Formula & Case & Functional & Remark & Result \\
\hline
gas-phase reaction ZrCl4(py) → ZrCl4 + pyridine & py: pyridine & ωB97M-V//PBE0-D3(BJ) & not checked against measurements & bond dissociation enthalpy at 298 K 95.2 kJ mol⁻¹; Gibbs free energy of reaction at 298 K and 1 bar 50 kJ mol⁻¹; Gibbs free energy of reaction at 500 K and 1 bar 17 kJ mol⁻¹; Gibbs free energy of reaction at 700 K and 1 bar -15 kJ mol⁻¹ \\
gas-phase reaction NbEtCl4 → NbCl4 + Et & - & PBE0-D3(BJ) & not checked against measurements & bond dissociation enthalpy at 298 K 148.5 kJ mol⁻¹; reaction entropy change at 298 K, 1 bar 192 J/(mol K) \\
gas-phase reaction Sr(MeCp)2 → Sr(MeCp) + MeCp & - & ωB97M(2)//PBE0-D3(BJ) & not checked against measurements & bond dissociation enthalpy at 298 K 358.0 kJ mol⁻¹ \\
gas-phase reaction Si(SiMe3)4 → Si(SiMe3)3 + SiMe3 & - & ωB97M-V//PBE0-D3(BJ) & - & bond dissociation enthalpy at 298 K 333.3 kJ mol⁻¹; Gibbs free energy of reaction at 298 K and 1 bar 266 kJ mol⁻¹; Gibbs free energy of reaction at 500 K and 1 bar 220 kJ mol⁻¹; Gibbs free energy of reaction at 700 K and 1 bar 175 kJ mol⁻¹ \\
gas-phase reaction BBr3(PH3) → BBr3 + PH3 & - & ωB97M(2)//PBE0-D3(BJ) & this method missed its lab check & bond dissociation enthalpy at 298 K 45.0 kJ mol⁻¹ \\
the gas-phase reaction SeH(NiPr2) → SeH + NiPr2 & - & ωB97M-V//PBE0-D3(BJ) & not checked against measurements & bond dissociation enthalpy at 298 K 187.7 kJ mol⁻¹; Gibbs free energy of reaction at 298 K and 1 bar 138 kJ mol⁻¹; Gibbs free energy of reaction at 500 K and 1 bar 105 kJ mol⁻¹; Gibbs free energy of reaction at 700 K and 1 bar 71 kJ mol⁻¹ \\
the gas-phase reaction In(NMe2)2(OH) → In(NMe2)2 + OH & - & ωB97M(2)//PBE0-D3(BJ) & not checked against measurements & bond dissociation enthalpy at 298 K 365.8 kJ mol⁻¹ \\
gas-phase reaction IrCl(CO)2 → Ir(CO)2 + Cl & - & PBE0-D3(BJ) & not checked against measurements; spin-orbit coupling is treated only roughly & bond dissociation enthalpy at 298 K 386.6 kJ mol⁻¹; reaction entropy change at 298 K, 1 bar 119 J/(mol K) \\
gas-phase reaction SnMe3(OEt) → SnMe3 + OEt & - & r²SCAN-D4//PBE0-D3(BJ) & not checked against measurements & bond dissociation enthalpy at 298 K 317.1 kJ mol⁻¹ \\
gas-phase reaction GeH3Br → GeH2Br + H & - & r²SCAN-D4//PBE0-D3(BJ) & - & bond dissociation enthalpy at 298 K 331.2 kJ mol⁻¹ \\
gas-phase reaction Si(NMe2)3(OMe) → Si(NMe2)2(OMe) + NMe2 & - & r²SCAN-D4//PBE0-D3(BJ) & not checked against measurements & bond dissociation enthalpy at 298 K 379.7 kJ mol⁻¹ \\
gas-phase reaction MnI → Mn + I & - & PBE0-D3(BJ) & - & bond dissociation enthalpy at 298 K 243.6 kJ mol⁻¹; reaction entropy change at 298 K, 1 bar 81 J/(mol K) \\